DFT results

## mixed H/F-terminated Ge(111), made from the one-H-per-top-Ge-atom surface by replacing 0.8 H per nm² with F, 1.25 nm² supercell
RPBE//r²SCAN+rVV10 results
remark: r2SCAN+rVV10 missed its lab check on level shifts
E_vac(modified) − E_vac(unmodified), each relative to the potential deep in the slab: 0.29 eV